DFT results

Formula; Symmetry; Case; Theory; Result
EuHgSnS4; Ama2; neutral Eu vacancy, 28-atom cell, from the pure elements; r2SCAN; defect formation energy 5.91 eV
Sn4HgSe5; C2/m, no. 12; -; PBEsol; enthalpy of formation -0.37 eV per atom
Pb7S3Se4; C2/m, no. 12; neutral Se antisite on the S site (site 2 of 2), 42-atom cell, from the pure elements; r2SCAN; defect formation energy 0.03 eV
Zr6RuTe2; P31m; P substituting for Te, 1 in 6; PBEsol; energy of substitution -0.94 eV